compound & symmetry & case & method & remark & result \\
\hline
monocalcium aluminate (CaAl2O4) & P21/m & point defect Ti_Ca, 1 in 4 & TASK & - & net spin moment of the cell 2 μB; largest spin moment on one atom 1.701 μB \\
SrPd2GaSi & P4/nmm & point defect v_Pd^{×} (4-fold site), 40-atom cell, from the pure elements & MACE-MPA-0 (machine-learned potential) & - & formation energy 2.0 eV \\
Ca2RhIn3 & R-3m & - & vdW-DF-C09 & - & density of states within about 0.4 eV of the Fermi level 0.541 states/eV per atom \\
Fe4Co8In3Ga & Pm-3m & - & DFT-LDA & doubtful: it includes the strain energy of another functional's geometry & energy of mixing from FeCo2Ga and FeCo2In in the Fm-3m structure 4.157 meV/atom \\
dinickel germanide (Ni2Ge) & P63/mmc & point defect Mo_Ge, 25% Mo & MGGAC & - & density of states within about 0.4 eV of the Fermi level 0.696 states/eV per atom \\
MnNi2Ga3(110) slab & P4/mmm & 3.9 Å film & HSE & - & work function 4.4 eV \\
HfV8Mo3 & P3m1 & - & GGA-PBEsol & - & density of states within about 0.4 eV of the Fermi level 0.831 states/eV per atom \\
Pd6Au5Ag(001) slab & P2/m & 6.9 Å film & EAM (force field) & - & surface energy 1.3 J/m² \\
LaHCl2 & R3m & two-dimensional structure, 2 layers & HSE06+D3 & - & electron affinity 2.5 eV \\
ScFeAl2(110) slab & P4/mmm & 8.3 Å film & DFT-LDA & - & magnetic moment 0.5 μB per atom \\
MgCu5 & C2/m & (110) surface, 10.0 Å film & MS0 & doubtful: it includes the strain energy of another functional's geometry & surface energy 1.6 J/m² \\
Co2GaGe & Fm-3m & point defect v_Ge^{×}, 32-atom cell & GGA-PBEsol & - & density of states within about 0.4 eV of the Fermi level 0.617 states/eV per atom; spin polarisation near the Fermi level 19.51 %; largest spin moment on one atom 0.465 μB \\
La4Te7 & Cmm2 & point defect v_La^{×}, 33-atom cell & r²SCAN+D3(BJ)-ATM & - & density of states within about 0.4 eV of the Fermi level 0.286 states/eV per atom \\
MgCdZn4O6 & P3 & neutral Cd-on-Zn antisite (site 2 of 2), 36-atom cell, from the pure elements & r²SCAN & - & formation energy 1.4 eV \\
ScCrW4 & Cm & - & PET-OMat-S (machine-learned potential) & - & formation energy 0.1 eV per atom \\
K2CuP & Cmcm & point defect v_K^{×}, 32-atom cell, from the pure elements & r²SCAN & - & formation energy 1.2 eV \\